Computed values

1. a parallel bilayer of BN sliding from Ab Bc to Ab Ca stacking, at -4% biaxial strain, sites lettered from the bottom, anions in capitals: r2SCAN+rVV10 (remark: this method missed its lab check) width of a shear domain wall (Frenkel-Kontorova model) 7.19 nm
2. gallium monophosphide in F4̄3m, no. 216, substitutional Y on the Ga sublattice at an anti-phase boundary on (110), after sliding sideways from the ideal structure, charge 0: HSE06 on r2SCAN geometries (VASP) (remark: not checked against measurements; the reference site may not be converged) segregation energy (on the site nearest the fault plane, negative if bound) 0.792 eV, segregation energy (on the lowest site near the fault, negative if bound) -0.272 eV
3. non-crystalline HfO₂, one Ar atom, at one cell's lowest site, centred 1.68 Å from the nearest atom of the undisturbed glass, closest contact Ar to O 2.62 Å: r2SCAN on r2SCAN+rVV10 geometries (remark: not checked against measurements; a learned potential made the glass; bonds of the glass change) solution energy (from the free gas, negative if bound) 1.95 eV
4. neutral Ge atom interacting with a neutral Ta atom in vacuum, lowest electronic state found, spin-unrestricted: scalar-relativistic r2SCAN net number of unpaired spins (1.4 Å apart) 3, net number of unpaired spins (1.5 Å apart) 3, net number of unpaired spins (1.6 Å apart) 3, net number of unpaired spins (1.8 Å apart) 3, net number of unpaired spins (2 Å apart) 3, net number of unpaired spins (2.2 Å apart) 3
5. the reaction Mo(CH3C(CH2)(CH3)N)((CH3)3CN)Cl2* → Mo((CH3)3CN)Cl2* + CH3C(CH2)(CH3)N* on Mo(110): optB88-vdW//rev-vdW-DF2 (remark: this method puts whole depositions too far uphill; a bond is so stretched that an adsorbate may be little more than its pieces) reaction energy (each species adsorbed separately) -0.04 eV
6. an isolated pair of neutral Ta and Os atoms, lowest electronic state found, head-on collision, by centre-of-mass energy: scalar-relativistic r2SCAN (remark: not checked against measurements; lacks spin-orbit coupling, which matters here) distance of closest approach (at 1 eV) 1.661 Å, distance of closest approach (at 3 eV) 1.625 Å, distance of closest approach (at 10 eV) 1.534 Å, distance of closest approach (at 30 eV) 1.393 Å, distance of closest approach (at 100 eV) 1.187 Å
7. Cl substituting for Ti at the coincidence interface of C54 TiSi2(001) with Si-terminated 3C-SiC(111), one solute atom per 0.59 nm², matched at 3:7 surface cells, rotated by 10.7°, SiC strained by 1.6% and 1%, with a the shortest axis and c the longest: r²SCAN (remark: not checked against measurements; an idealized interface, with no sites tried inside the SiC; the two sides sheared, so it depends on the coverage) free-surface segregation energy from a substitutional site in bulk TiSi2 (negative if bound) (solute on the TiSi2 fracture surface) -6.02 eV
8. neutral K atom interacting with a neutral Te atom in vacuum, lowest electronic state found, spin-unrestricted: scalar-relativistic r2SCAN net number of unpaired spins (2.2 Å apart) 1, net number of unpaired spins (2.4 Å apart) 1, net number of unpaired spins (2.6 Å apart) 1